DFT results

When the initial uptake of MoCl5 after the inhibitor (dimethylamino)trimethylsilane (100 Pa; a full layer wherever it stays) on bare NiSi(010), in the setting Pnma, whose b is the shortest axis versus amorphous SiO2 with 4.1 OH per nm² (precursor pressure at the surface 10 Pa) is calculated with transition-state theory on r2SCAN+rVV10 (no better than guessing on published processes) (remark: this method missed its lab check on sticking probabilities; first steps on ideal surfaces, not a film's selectivity; one patch of a glass that a learned potential made; the slab has a lower form; this approach missed its lab check on selectivity; uptake on NiSi(010) may be too high), the log10 of the uptake rate on NiSi(010) over that on SiO₂ at 250 °C is 16.2.